CAM-B3LYP predicts that TiSnO<sub>4</sub> (I-4m2) (remark: doubtful: it includes the strain energy of another functional's geometry) has an enthalpy of mixing ΔH<sub>mix</sub> from the I41/amd end members TiO<sub>2</sub> and SnO<sub>2</sub> of 39.67 meV per atom.